Computed values

Compound, Space group, System, Functional, Remark, Result
TiVO4, -, "sheet, +1.5% uniaxial strain in its plane, at right angles to a shortest lattice vector, other dimensions held", DFT-PBE, -, net magnetic moment μ 0.17 Bohr magnetons per atom
P2MoO8, Pnnm, -, PET-OMat-S (machine-learned potential), -, bulk elastic modulus 91 GPa
titanium oxydifluoride, P4/mmm, -, DFT-HSE06, -, calculated lowest direct band-gap energy E_dir 3.800 eV
In2BAs3, P3m1, +1% uniaxial strain along [0001], DFT-PBE, -, density of states within about 0.2 eV of the Fermi energy 0.068 states/eV per atom
Hf3NbN4, Cmmm, -, PET-OMAD-S (machine-learned potential), -, VRH shear modulus G 152.4 GPa; Young's modulus (Voigt–Reuss–Hill average) 381.3 GPa; ν_VRH 0.251; polycrystalline P-wave velocity 6.001 km s⁻¹; shear sound speed (polycrystalline) 3.461 km s⁻¹; θD from elastic constants 511.9 K
TlGaSSe, -, 2D sheet, HSEsol, -, calculated lowest direct band-gap energy E_dir 2.266 eV
hafnium disulphide, -, "2D sheet, on the lattice of PtS2", DFT-r2SCAN, -, E_vac − E_CBM 5.17 eV
IrCoNiAl3, P4mm, -, PET-OMat-S (machine-learned potential), -, atomic volume 12.5 Å³ per atom
simple cubic tin, -, at 1 GPa, PBE+D3(BJ), doubtful, density of states within about 0.2 eV of the Fermi energy 0.565 states/eV per atom; mean magnitude of the group velocity on the Fermi surface 13.43 10⁵ m/s
SrPbSn, P63/mmc, -, MACE-MPA-0 (machine-learned potential), -, elastic stiffness c44 19.76 GPa; ν_VRH 0.333; polycrystalline P-wave velocity 2.631 km s⁻¹; shear sound speed (polycrystalline) 1.317 km s⁻¹; θD from elastic constants 135.1 K
bcc cesium, -, -, WC, -, density of states within about 0.2 eV of the Fermi energy 1.285 states/eV per atom; mean magnitude of the group velocity on the Fermi surface 5.353 10⁵ m/s
Au5Cl3Br2, Immm, -, PBE+rVV10L+U, -, density of states within about 0.2 eV of the Fermi energy 0.198 states/eV per atom
LiNa2CuSe2, P-6m2, -, DFT-PBEsol, -, atomic volume 19.7 Å³ per atom
WGeNi, Amm2, on the lattice of WGeSi, DFT-PBE, -, density of states within about 0.4 eV of the Fermi energy 0.963 states/eV per atom
PbBi2Se4, -, "2D sheet, +2% uniaxial strain in its plane, at right angles to a shortest lattice vector", WC, -, ionization potential 6.04 eV
GaAlSb2, C2/m, -, PET-OMAD-S (machine-learned potential), -, bulk elastic modulus 57 GPa